Calculated properties

MACE-MPA-0 (machine-learned potential) gives NaMgAlSe3 [C2/c] (remark: without LO-TO splitting) a top optical phonon of 421 cm-1.

rev-vdW-DF2 gives Ge2As2Te5 [P-3m1, no. 164] (at 1 GPa) (remark: doubtful: the gap is so narrow that the bands may be inverted) a mean electron mass of 0.08 m_e.

GGA-PBEsol gives PtCo3Fe2 [Cmmm, no. 65] (-2% uniaxial strain along [001]) a volume of 12 Å³/atom.

Experimentally, GeTe (Fm-3m) has a = 6.009 Å (NaCl type, high-temperature cubic phase, above about 720 K) and a density of 6.14 g/cm³ (halite). GGA-PBEsol predicts that cubic GeTe [Fm-3m] has a lattice constant a of 5.896 Å, a density of 6.488 g/cm³ and a mean distance to the nearest neighbour of 2.948 Å.

r²SCAN gives Ni12PdFe2Mn [R-3m, no. 166] a calculated band gap of 0.0 eV.

GGA-PBE gives Cd2BaP2 [P-3m1, no. 164] (+1% biaxial strain in the (11-20) plane, other dimensions held) (remark: doubtful) a mean electron mass of 0.09 m_e.

GGA-PBE predicts that Ti5Nb5Ge6 [Amm2] (+2.4% uniaxial strain along [100]) has a density of states within about 0.4 eV of the Fermi level of 0.738 states/eV per atom.

PET-OMat-S (machine-learned potential) gives GaCa4LiAs4 [Cm, no. 8] (+1.6% uniaxial strain along [001]) a volume of 25 Å³/atom.

GGA-PBE gives Ni2Co2Zr3Si5 [Pmm2, no. 25] (on the lattice of Ti3Co2Ni2Si5) a density of states within about 0.4 eV of the Fermi level of 0.347 states/eV per atom.

GGA-PBEsol gives Au3RbSe2 [P-3m1, no. 164] (+1.2% biaxial strain in the (0001) plane) (remark: without LO-TO splitting) a top optical phonon of 246 cm-1.

SevenNet-l3i5 (machine-learned potential) gives BAl2Sb3 [I-4m2, no. 119] a lowest optical phonon at the zone centre (negative if imaginary) of 70.43 cm⁻¹.

MACE-MPA-0 (machine-learned potential) gives CoZrAs [F-43m, no. 216] a volume of 17 Å³/atom.

vdW-DF-cx predicts that LiMg [R-3m] has a volume of 21 Å³/atom.

LDA predicts that AlBN2 [Cm] (-0.8% biaxial strain in the (100) plane) has a volume of 9 Å³/atom.

MACE-MPA-0 (machine-learned potential) gives GaFe2O4 [Imma, no. 74] (-1% biaxial strain in the (100) plane) an energy relative to the unstrained cell of 1.590 meV/atom and a mean in-plane stress, positive in tension of -2.209 GPa.

rev-vdW-DF2 predicts that PtNbS4 [P2/m, no. 10] has a density of states at the Fermi level of 0.661 states/eV per atom.

r²SCAN gives Al2Ta3Ti3C4 [P3m1, no. 156] (+1% biaxial strain in the (10-10) plane) a density of states within about 0.4 eV of the Fermi level of 0.309 states/eV per atom.

r²SCAN+D4 gives CuInO2 [Pna21] (at 8 GPa) (remark: doubtful: it includes the strain energy of another functional's geometry) an enthalpy relative to the P4mm structure of -142.8 meV/atom.

LDA predicts that tetradymite-type Bi2Se2Te (+1.6% uniaxial strain along [11-20]) has an energy relative to the unstrained cell of 1.352 meV/atom and a uniaxial stress, positive in tension of 0.928 GPa.

PBE+D3(BJ) predicts that a sheet of Sb4Se3Te3 (+4.5% biaxial strain in its plane) (remark: doubtful) has an electron affinity of 4.7 eV.

LDA predicts that NdAlGe [I41md] (+1.2% biaxial strain in the (001) plane) has a strain normal to the (001) plane of -0.804 %.

LDA gives AlZrB4 [Pmmm, no. 47] a volume of 9 Å³/atom.

rVV10+U predicts that MnCdAsCl [P3m1, no. 156] (on the lattice of CdZnAsCl) has a net moment of 1.2 μB/atom.

rigid-ion Morse (force field) predicts that SnSiO4 [P21] (remark: doubtful: it relaxed to a cell whose proportions differ from the given one's by over 8%) has a volume of 15 Å³/atom.